formula & space group & theory & result \\
\hline
CrB-type YSi & Cmcm & HSEsol & near-Fermi-level density of states (DOS, window half-width ≈ 0.4 eV) 0.420 states/eV per atom \\
monoclinic Cd2Zn3TeSSe3 & Pm & r²SCAN & cell volume per atom 25.5 Å^3/atom \\